DFT results

1. Pd3Bi (Pmma), DFT structure at the r2SCAN level, a axis longest and c shortest: LAK product of bulk resistivity and electron mean free path for current along a, with constant mean free path 20.2 ×10⁻¹⁶ Ω m², resistivity–mean free path product for transport along b, constant-λ approximation 24.4 ×10⁻¹⁶ Ω m², resistivity–mean free path product for transport along c, constant-λ approximation 14.3 ×10⁻¹⁶ Ω m², resistivity × mean free path (constant MFP, based on direction-averaged conductivity) 18.7 ×10⁻¹⁶ Ω m²